First-principles data

MeSO3H adsorbed on amorphous SiO2 with 4.1 Si-CH3 per nm², 0.69 intact molecules per nm² | rev-vdW-DF2//r2SCAN+rVV10 (remark: not checked against measurements; one small patch, and a learned potential made the glass) | adsorption energy (negative if bound): -0.71 eV